Computed values

crystal & symmetry & functional & remark & result \\
\hline
SnTlAgCl$_6$ & P312 & DFT-r2SCAN & - & hole mass (harmonic mean over directions) 1.878 m_e; highest zone-centre vibration of the computed cell 292.9 cm⁻¹ \\
Pb$_3$SrTe$_4$ & Cmmm & mBJ & doubtful & hole mass (harmonic mean over directions) 0.170 m_e \\
LiScO$_2$ & R-3m & DFT-r2SCAN & doubtful & hole mass (harmonic mean over directions) 1.169 m_e \\
SrGeV2O8 & C2/m & DFT-r2SCAN & - & hole mass (harmonic mean over directions) 1.914 m_e \\
Cs$_2$LiNaS$_2$ & C2/m & MS-PBEl & doubtful & hole mass (harmonic mean over directions) 1.490 m_e \\
HfGeO$_4$ & I4$_1$/amd & DFT-PBEsol & - & hole mass (harmonic mean over directions) 2.311 m_e; shear modulus (Hill average) 91.61 GPa; Young's modulus (Hill average) 240.9 GPa; elastic constant C11 384.9 GPa; elastic constant C12 83.35 GPa; elastic constant C13 143.9 GPa \\
Pb$_2$HgCl$_4$ & C2/m & DFT-r2SCAN & - & hole mass (harmonic mean over directions) 0.646 m_e \\
BAl$_4$As$_5$ & I-4 & revTPSS & - & hole mass (harmonic mean over directions) 0.245 m_e \\
ordered Sr$_{0.8}$Ca$_{0.2}$Te & I4/mmm & DFT-r2SCAN & - & hole mass (harmonic mean over directions) 0.383 m_e \\
CdAg2SnS4 & I-4 & DFT-r2SCAN & - & hole mass (harmonic mean over directions) 0.397 m_e \\
Na2HfSO6 & R-3 & DFT-PBEsol & doubtful & hole mass (harmonic mean over directions) 2.139 m_e \\
GaSeI & C2/m & r2SCAN+D3(BJ) & - & hole mass (harmonic mean over directions) 0.623 m_e \\
PbGe$_2$SeTe$_2$ & P3m1 & DFT (LDA) & doubtful & hole mass (harmonic mean over directions) 0.096 m_e \\
MgCdSeS & I41md & N12-SX & - & hole mass (harmonic mean over directions) 0.408 m_e; highest zone-centre vibration of the computed cell 270.1 cm⁻¹ \\
ordered MgS$_{0.8}$Se$_{0.2}$ & R3m & PBEsol+D3 & - & hole mass (harmonic mean over directions) 0.696 m_e \\
SnMgF$_6$ & Fm-3m & DFT-PBEsol & doubtful & hole mass (harmonic mean over directions) 2.812 m_e \\